Simulation summary

beta-Si3N4 (space group P63/m, #176), germanium at the nitrogen position (Ge_N), charge +2, spin 1/2, on the N site with 3 Si at a mean 1.73 Å, about C1 symmetry, nucleus: Ge with 1 N at 2.07 Å and 3 Si at 2.23 to 2.35 Å, part of the defect and with the most spin / r²SCAN on HSE06 geometries (remark: this charge is never the stable one; the isotropic part lacks core polarization) / ⁷³Ge Fermi contact hyperfine interaction 22.7 MHz / anisotropic ⁷³Ge hyperfine coupling constant b (A∥ = a + 2b) -26.3 MHz
methylated amorphous SiO2 (a model of SiOCH), with 2.8 Si-CH3 and 1.4 OH per nm², reaction OctPO3H2 → C8H18O3P* + H* (by O-H scission, opening one of the surface's Si-O bonds; OctPO3H2 = octylphosphonic acid), 2.90 nm² cell, gas at 10 Pa / transition-state theory on r²SCAN+rVV10 (remark: this method missed its lab check on sticking probabilities; one patch of a glass that a learned potential made; the slab may have a lower form; with estimated vibrations) / base-10 logarithm of the Arrhenius A factor for reaction from the adsorbed precursor state in s⁻¹ at 250 °C 11.6 / log10 of the first-order rate constant for reaction of the adsorbed species, in s⁻¹, at 250 °C -2.4
HfZrO4 (space group Pc), Al on Zr's site next to interstitial H, polar orthorhombic phase, Hf and Zr in alternate (001) planes, charge 0, C1 symmetry, atom: the defect's H, with 1 O and 1 Hf as neighbours / r²SCAN (remark: further local modes may be missing) / highest local vibrational mode (LVM) frequency with only this atom allowed to move 3372 1/cm / second-highest vibrational wavenumber from the single-atom partial Hessian (all other atoms frozen) 1075 1/cm / single-atom vibrational frequency in the softest direction with all other atoms frozen 597 1/cm
polar Pca2₁ phase of Hf0.5Zr0.5O2 with 3.12 cat.% Ta and N on 1.56% of anion sites, fully relaxed, single Zr16Hf15TaO63N SQS / PBEsol (remark: not checked against measurements) / direction-averaged optical permittivity 5.43
low-density non-crystalline InGaZnO4 (mass density 5.24 g/cm³), O atom (bonded to 2 Ga and 1 Zn; 3.00 Å from the defect) at an O vacancy holding two H (charge +2; as one H on metal and a hydroxyl; the missing O was bonded to 2 Ga and 1 Zn; nearest metals Ga at 1.7 Å, Ga at 1.9 Å, In at 4.0 Å, Ga at 4.0 Å and Zn at 4.2 Å) / r²SCAN (remark: such values missed their lab check; a learned potential made the glass) / NQCC C_Q for ¹⁷O 4.71 MHz / electric field gradient asymmetry parameter 0.49
mono-H-terminated Si(111), one H per top-layer Si, etch step (*Si)SiBr3 + Br2(g) → *SiBr + SiBr4(g) (Br2 breaking the last Si-Si back bond), surface unit cell of 1.15 nm² / transition-state theory on HSE06-D3(BJ)//r²SCAN+rVV10 (remark: r2SCAN+rVV10 missed its lab check on barriers; a lower path may exist) / log10 of the reaction rate per free site (s⁻¹) from the gas at 1 Torr and 25 °C -18.2 / log10 of the reaction rate per free site (s⁻¹) from the gas at 1 Torr and 250 °C -9.5 / log10 of the reaction rate per free site (s⁻¹) from the gas at 1 Torr and 600 °C -4.8 / log10 of the unimolecular rate constant in s⁻¹ at 25 °C, adsorbed state to transition state -14.3 / log10 of the unimolecular rate constant in s⁻¹ at 250 °C, adsorbed state to transition state -2.9 / log10 of the unimolecular rate constant in s⁻¹ at 600 °C, adsorbed state to transition state 3.2
ligand exchange reaction [In(H2O)6]³⁺ + HS⁻ → [In(HS)(H2O)5]²⁺ + H2O in water, ligand, in any protonation state: sulfide / PBE0-D3(BJ)/SMD//B3LYP-D4 with 12 explicit outer waters (remark: the same calculation in ωB97M-V/SMD missed its lab check; the method's mean absolute error on like measurements is 2.2 log units) / log10 of the stability constant at 25 °C 9.5
adsorbed Al(acac)(CH3) on copper (111), acac: acetylacetonate / rev-vdW-DF2 / q_ads (Bader) 0.43 e / work function shift on adsorption at 1 adsorbate per 0.9 nm² -0.94 eV / highest harmonic wavenumber of the adsorbate 3116 1/cm
monoclinic HfO2 (space group P21/c, #14), phosphorus at the oxygen position (P_O), O site in a shell of 3 Hf, mean radius 2.08 Å, charge states +6 and +5 with net moments of 1 μB and 0 μB respectively, the +5 state being metastable / DD-r²SCAN (remark: it has rearranged away from the named sites; one charge is never the lowest (negative U); an unsure charge correction; one vibration describes it poorly; such barriers missed their lab check, and real ones can be far lower) / nonradiative electron capture barrier in the Marcus approximation, charge state +6 before capture 0.65 eV
Mo(110)-(2×1) with 0.5 ML of O in threefold hollow sites, surface Mo atom (bonded to 10 Mo, and to Cl and Hf of the adsorbate; 1.1 Å below the adsorbate-free surface's top heavy atom) beside the adsorbed product of the step HfCl4 → HfCl3* + Cl*, coverage = 0.89/nm2 / r²SCAN+rVV10 (remark: the product may have lower forms) / smallest bonded Mo–Mo distance 2.53 Å / Mo-Mo bond length (max) 3.29 Å / length of the Mo-Cl bond to the adsorbed species 2.59 Å / length of the Mo-Hf bond to the adsorbed species 3.28 Å
the reaction AlH(CH3)2Br* + TiBr3* → Al(CH3)2Br* + TiHBr3* on Al-terminated γ-TiAl(110) / optB88-vdW//rev-vdW-DF2 (remark: the same calculation in rev-vdW-DF2 missed its lab check; a bond is so stretched that an adsorbate may be little more than its pieces; close to its periodic image, so may depend on the cell's size; the barrier may be far too high, as the path may not begin at the reactant's lowest pose; only an estimate, as no saddle converged) / barrier height from the separately adsorbed reactants 0.46 eV
oxidation of the Si–Ge bond in the SiGe cluster model Si(GeH3)(OH)2-GeH3 by H2SO5 in aqueous solution, extra explicit H2O: 3, etchant: 1 M and preassociated, oxidation: single-step / r²SCAN-D4/SMD//B3LYP-D4 (remark: this method missed its lab check; a structure keeps a stray imaginary mode) / Gibbs energy of the transition state relative to the separated reactants (Si-O forms, Ge-O forms, Si-Ge breaks, O-O breaks and 2 H transfers, 25 °C) 48.2 kJ/mol
reaction of adsorbed WO(OH)Cl2 with adsorbed H to form adsorbed WOCl2 and adsorbed H2O on the Si-terminated (112) surface of WSi2 in the tetragonal structure / optB88-vdW//rev-vdW-DF2 (remark: this method puts whole depositions too far uphill; the surface itself rearranges) / ΔrE for separately adsorbed species 1.06 eV
MoSe2/WSe2/MoSe2 trilayer with AbA BcB CaC stacking (bottom to top), stacking order: bottom → top, anions: uppercase, in-plane lattices: strained to match / r²SCAN+rVV10 (remark: not checked against measurements) / lattice const. 3.303 Å / equibiaxial strain in the MoSe2 layer 0.01 % / equibiaxial strain in the WSe2 layer -0.02 % / Eb per interface 21.53 meV/Å² / out-of-plane potential difference (top minus bottom, in vacuum) -96.2 mV / out-of-plane dipole moment per unit area P_2D (positive upward) -0.852 pC/m
the reaction Ir(C2H5)F5* → Ir(C2H4)F5* + H* on Ir(111) / harmonic transition-state theory on rev-vdW-DF2 (remark: this method missed its lab check on barriers; further bonds break past the saddle) / log10 kf(200 °C) in s⁻¹ 3.9 / log10 kf(300 °C) in s⁻¹ 5.4 / log10 kf(400 °C) in s⁻¹ 6.4 / 300 °C reverse rate constant per site at unit coverages, log10(k/s⁻¹) 2.0
Si-doped wurtzite ZnO with Si on 4.17% of cation sites and charge-compensating vacancies on 4.17% of cation sites, stress-free, Zn44Si2O48 SQS supercell, one configuration, monodomain / HSE06 (remark: not checked against measurements) / e33 piezoelectric coefficient 1.06 C/m2 / e31 piezoelectric coefficient -0.54 C/m2 / e15 piezoelectric coefficient -0.40 C/m2 / effective piezoelectric stress coefficient e31,f of a clamped film -1.02 C/m2